Calculated properties

According to HSE06@PBE, GeO6Si2 (space group C222) (+2.25% biaxial strain in the (001) plane) has a computed band gap of 6.30 eV.